Calculated properties

Formula	Space group	System	experimental value	Functional	Remark	Result
ScGaO$_3$	C2/m	-	-	PBEsol	-	lowest optical phonon frequency at Γ (imaginary shown as negative) 88.54 1/cm; average ε$_∞$ 4.179; mean long-wavelength refractive index 2.044
alpha-plumbous oxide	P4/nmm	two-dimensional crystal, 2 monolayers	-	WC	-	CBM depth below vacuum 2.14 eV
MoSi$_3$C$_4$	P3m1	neutral Mo-site vacancy (V$_\text{Mo}$), 32-site supercell	-	PBEsol	doubtful: the average over energy may be far from the value at the Fermi level itself, and can even change the other way	density of electronic states g(E) within roughly 0.4 eV on either side of the Fermi level 0.204 states/eV per atom
Sb2Se2Te	R3m	neutral Te vacancy, under +3% of biaxial strain in the (0001) plane, 35-atom cell, from the pure elements	-	PBE+D3	doubtful	E$_{form}$ 1.69 eV
LiZnP (lithium zinc phosphide)	F-43m	-	-	RPBE	-	m$_e$* 0.13 m_0
zinc-blende magnesium selenide	F-43m	-	-	PBEsol	-	atomic volume 26.1 Å^3/atom
Mg$_2$SeTe	Pmn2$_1$	-	-	PBEsol	-	ε$_s$ 7.9
Li$_2$AuP	P6$_3$/mmc	(0001)-oriented surface, thickness t = 3.9 Å	-	LDA	doubtful: it includes the strain energy of another functional's geometry	surface energy per unit area 0.50 J m-2
CsPbICl$_2$	P4/mmm	-	-	PBE	-	m$_e$* 0.20 m_0
SO6I2	C2/c	sheet, 2 layers	-	PBE+D3(BJ)	-	nearest-neighbor distance averaged over all atoms 1.720 Å; z$_{max}$ − z$_{min}$ of the atomic positions 6.053 Å; mean interlayer spacing ⟨d⟩ 4.213 Å
Cs$_4$NaLiCo$_2$F$_{12}$	R3m	-	-	PBE+U	-	magnetization M 0.40 μB/atom
cubic aluminium arsenide	-	neutral As-site vacancy (V$_\text{As}$), supercell of 54 atoms, under arsenic-rich conditions	-	PBE	-	E$_{form}$ 3.87 eV
HfZrTi2N4	I-4m2	-	-	r2SCAN	-	density of electronic states g(E) within roughly 0.4 eV on either side of the Fermi level 0.388 states/eV per atom
MgO (magnesium monoxide)	Fm-3m	Zn substituting for Mg (Zn$_\text{Mg}$), sublattice concentration 1/16	-	r2SCAN	-	unit-cell edge length a 4.200 Å; average bond length at the dopant site (6 nearest neighbors) 2.127 Å; relative variation of the volume per atom 0.384 %
ZrSSe	P3m1	neutral Se-site vacancy (V$_\text{Se}$), supercell size: 27 atoms, reference: pure elements	-	PET-OMat-S (machine-learned potential)	doubtful: it includes the strain energy of another functional's geometry	E$_{form}$ 2.31 eV
CdHgSTe	R3m	(11-20) surface, 4.4 Å film	-	LDA	-	CBM depth below vacuum 3.85 eV
AgAl4	R-3m	(10-11) surface, 10.0 Å film	-	MACE-MPA-0 (machine-learned potential)	-	surface energy per unit area 0.86 J m-2
Ge$_4$SSe$_3$	-	neutral Se-site vacancy (V$_\text{Se}$) (site 2 of 3) in a sheet, 32-site supercell	-	LDA	doubtful: the k-points may have missed a band edge, or a crossing of bands	E$_{vac}$ − E$_{VBM}$ 4.56 eV
rutile tin(IV) oxide	-	(101)-oriented surface, thickness t = 10.8 Å	bulk SnO2 (rutile, P42/mnm): band gap = 3.7 eV (0 K)	HSE06@PBE	-	computed energy gap 1.99 eV
ordered Cs0.5Rb0.5SbO3	Fm-3m, No. 225	Sn atom occupying a Sb lattice site (Sn(Sb)), 25% Sn substitution	-	PBEsol	-	unit-cell edge length a 8.215 Å; average bond length at the dopant site (6 nearest neighbors) 2.108 Å; relative variation of the volume per atom 1.422 %
SiO2	I-4	-	SiO2 (alpha quartz, P3121): formation enthalpy = -910.94 kJ/mol	PBE	-	formation energy -2.81 eV/atom
SnSiO$_4$	Cmmm	(010)-oriented surface, thickness t = 6.5 Å	-	PBE0@PBE	-	computed E$_g$^dir 3.950 eV
PdNi$_4$	C2/m	-	-	EAM (force field)	-	lowest optical phonon frequency at Γ (imaginary shown as negative) 121.2 1/cm
NiRu$_3$Al$_4$	Im-3m	-	-	PBEsol	-	atomic volume 12.8 Å^3/atom
MgCdSe2	P3m1	(11-20) surface, 8.6 Å film	-	PBE+D3(BJ)	-	E$_{vac}$ − E$_{VBM}$ 6.07 eV
TiGeSi	Fdd2	-	-	PBE	-	density of electronic states g(E) within roughly 0.2 eV on either side of the Fermi level 0.345 states/eV per atom
InGaSb$_2$	Cm	(010)-oriented surface, thickness t = 11.4 Å	-	PBEsol	-	surface energy per unit area 0.41 J m-2
GeSi$_5$N$_8$	Pm	neutral N-site vacancy (V$_\text{N}$) (site 1 of 8), 28-site supercell	-	PBE	doubtful	net μ$_{spin}$ per cell 0.956 μ_B
alpha-MnS	Fm-3m	As substituting for S, 1 in 16	-	PBE	not the ground state	density of electronic states g(E) within roughly 0.4 eV on either side of the Fermi level 0.541 states/eV per atom; spin polarisation near the Fermi level -12.98 %; net μ$_{spin}$ per cell 69.95 μ_B; maximum local spin moment 3.986 μ_B
gamma-indium(II) selenide	R3m	neutral In-site vacancy (V$_\text{In}$) (site 2 of 2), supercell of 28 atoms, under indium-rich conditions	-	r2SCAN+D3(BJ)	doubtful	E$_{form}$ 2.74 eV
rutile CrO2	P42/mnm	(001) surface, 7.2 Å film	-	r2SCAN	-	CBM depth below vacuum 6.34 eV
B$_3$PN$_2$	-	two-dimensional crystal	-	PBE	doubtful: the cell and its end members may not have kept one structure	ΔE$_{mix}$ vs. isostructural 2D BN and 2D BP 266.7 meV atom⁻¹